{"compound": "clinopyroxene FeCaGe2O6", "method": "r2SCAN meta-GGA", "net spin moment [μB/atom]": 0.40}
{"compound": "tetragonal CrP(1 0 0) surface", "space_group": "#109", "system": "10.5 Å film", "method": "r2SCAN meta-GGA", "net spin moment [μB/atom]": 0.66}
{"compound": "double perovskite WCuSr2O6(1 0 0) surface", "system": "10.7 Å film", "method": "r2SCAN meta-GGA", "net spin moment [μB/atom]": 0.10}
{"compound": "tetragonal V2DyGdO8", "space_group": "#119", "method": "DFT (PBEsol)", "net spin moment [μB/atom]": 1.00}
{"compound": "CoCu5Al", "space_group": "R3m", "system": "(11-20) surface, 6.4 Å film", "method": "DFT (PBEsol)", "net spin moment [μB/atom]": 0.24}
{"compound": "YTi2Ga2", "space_group": "I4/mmm", "system": "(100) surface, 6.0 Å film", "method": "HISS", "net spin moment [μB/atom]": 0.79}
{"compound": "rock-salt PuTe(1 1 0) surface", "system": "10.9 Å film", "method": "DFT (PBEsol)", "net spin moment [μB/atom]": 2.94}
{"compound": "rhombohedral AuMn2N(11-20) surface", "space_group": "#166", "system": "8.6 Å film", "method": "r2SCAN meta-GGA", "net spin moment [μB/atom]": 1.51}
{"compound": "tetragonal Sn3FeCa(1 0 0) surface", "space_group": "#107", "system": "9.4 Å film", "method": "r2SCAN meta-GGA", "remark": "doubtful: the cells may differ in a second way, such as a distortion that only some of them made, so their differences needn't come from the stated change", "net spin moment [μB/atom]": 0.40}
{"compound": "FeCoNi2", "space_group": "P-3m1", "system": "(10-10) surface, 6.4 Å film", "method": "HISS", "net spin moment [μB/atom]": 1.69}
{"compound": "MnIr3Al2", "space_group": "P-3m1", "system": "(10-10) surface, 3.7 Å film", "method": "DFT (PBEsol)", "net spin moment [μB/atom]": 0.53}
{"compound": "monoclinic VMoSe2Te2", "space_group": "#6", "system": "ultrathin sheet, 3 layers", "method": "r²SCAN+rVV10", "net spin moment [μB/atom]": 0.15}
{"compound": "orthorhombic CoTeMoO6", "space_group": "#18", "system": "ultrathin sheet, 1 layer", "method": "HSE06 hybrid DFT", "remark": "not the ground state", "net spin moment [μB/atom]": 0.33}
{"compound": "Sr2UCu2S5", "space_group": "C2/m", "system": "(010) surface, 7.8 Å film", "method": "HSE12", "net spin moment [μB/atom]": 0.20}
{"compound": "MnCo5", "space_group": "P4/mmm", "system": "(110) surface, 3.4 Å film", "method": "DFT (PBEsol)", "net spin moment [μB/atom]": 2.02}
{"compound": "rock-salt AmP(0 0 1) surface", "system": "11.2 Å film", "method": "r2SCAN meta-GGA", "net spin moment [μB/atom]": 3.00}
{"compound": "monoclinic VFrTe2(0 0 1) surface", "space_group": "#15", "system": "8.5 Å film", "method": "HISS", "net spin moment [μB/atom]": 0.50}
{"compound": "orthorhombic CuSiO3", "space_group": "#51", "method": "HSE06+D3(BJ)", "remark": "not the ground state", "net spin moment [μB/atom]": 0.20}
{"compound": "Hf2VS3Se3", "space_group": "Cm", "system": "sheet, 1 layer", "method": "rVV10", "net spin moment [μB/atom]": 0.12}
{"compound": "GaNi2La", "system": "(10-10)-oriented slab, about 11 Å thick (on the ordered crystal's own axes), with Ce for the outermost La", "method": "DFT (PBEsol)", "net spin moment [μB/atom]": 0.02}
{"compound": "SnFe3Ge", "system": "(10-11)-oriented slab, about 8 Å thick (on the ordered crystal's own axes), with Ru for the outermost Fe", "method": "r2SCAN meta-GGA", "net spin moment [μB/atom]": 1.21}
{"compound": "MnFe2F8", "space_group": "I-42m", "method": "HISS", "remark": "not the ground state", "net spin moment [μB/atom]": 1.36}
{"compound": "rhombohedral Fe2Sb3", "space_group": "#167", "method": "HSE06 hybrid DFT", "net spin moment [μB/atom]": 0.65}
{"compound": "tetragonal Co2Ge(0 0 1) surface", "space_group": "#129", "system": "17.5 Å film", "method": "DFT (PBEsol)", "net spin moment [μB/atom]": 0.64}
{"compound": "hexagonal FeMn3Hf2", "space_group": "#194", "method": "DFT (PBEsol)", "net spin moment [μB/atom]": 0.39}
{"compound": "tetragonal Ni2Pt4CoFe(1 0 0) surface", "space_group": "#139", "system": "9.5 Å film", "method": "r2SCAN meta-GGA", "net spin moment [μB/atom]": 1.07}
{"compound": "Co2PtAl3", "space_group": "P4/mmm", "system": "(110) surface, 7.9 Å film", "method": "HISS", "net spin moment [μB/atom]": 0.45}
{"compound": "monoclinic FeV2S4", "space_group": "#12", "method": "DFT (PBEsol)", "net spin moment [μB/atom]": 0.09}
{"compound": "rhombohedral CrInO2(11-20) surface", "space_group": "#166", "system": "4.5 Å film", "method": "r2SCAN meta-GGA", "net spin moment [μB/atom]": 0.72}
{"compound": "orthorhombic Au5Ag3Ti6", "space_group": "#38", "method": "r2SCAN meta-GGA", "remark": "doubtful: the cells may be in different spin or electronic states, so their differences needn't come from the stated change", "net spin moment [μB/atom]": 0.09}
{"compound": "hexagonal Pt2Fe(11-20) surface", "space_group": "#194", "system": "8.6 Å film", "method": "HSEsol", "net spin moment [μB/atom]": 1.41}
{"compound": "CoPt2Cu", "space_group": "R-3m", "method": "DFT (PBEsol)", "net spin moment [μB/atom]": 0.58}